Calculated properties

compound & case & method & remark & result \\
\hline
OH-terminated α-cristobalite SiO$_2$(101) bearing 4.9 single Si–OH groups per square nanometer & C atom (in a molecule with no bond to the surface; bonded to 3 H and N; one of 3 alike) of intact adsorbed NMe3, coverage 0.61 per nm² & HSE06 ΔSCF on r2SCAN+rVV10 geometries & its lab check passed, but had no case like this & C 1s XPS peak position on a binding-energy scale zeroed at the adsorbate-free surface's vacuum level and calibrated with one measured line 291.61 eV \\
adsorbate-free Ru (0001) facet & C atom (in C4H11OSi; bonded to 3 H and Si) of reacted SiMe3(OEt) (split into C4H11OSi (on Ru) and CH3 (on Ru)), coverage 0.99 per nm² & PBEsol ΔSCF on r2SCAN+rVV10 geometries & its lab check passed, but had no case like this; other products may be lower & binding energy E$_b$ of the carbon 1s level with respect to the Fermi energy after calibration to one experimental line 283.40 eV \\